First-principles data

rev-vdW-DF2//r²SCAN+rVV10 predicts that a neutral Ca atom on In's site in clean (10$\bar{1}$0) face of InN (lateral cell area of 1.61 nm²) (remark: r2SCAN+rVV10 missed its lab check; may include the trapping of the dopant's carrier) has an E$_{seg}$(6→surface), negative = favourable of -1.24 eV, a ΔE$_{seg}$(L6→L2), negative for favourable segregation of -0.03 eV, a ΔE$_{seg}$ from layer 6 to layer 3, negative when the atom prefers layer 3 of -0.17 eV and an energy change on moving the atom from the sixth to the fourth layer of -0.01 eV.
r²SCAN+rVV10 gives a neutral P atom on N's site in clean (10$\bar{1}$0) face of InN (lateral cell area of 1.61 nm²) (remark: this method missed its lab check) an E$_{seg}$(6→surface), negative = favourable of -1.61 eV, a ΔE$_{seg}$(L6→L2), negative for favourable segregation of -0.31 eV, a ΔE$_{seg}$ from layer 6 to layer 3, negative when the atom prefers layer 3 of -0.22 eV and an energy change on moving the atom from the sixth to the fourth layer of -0.02 eV.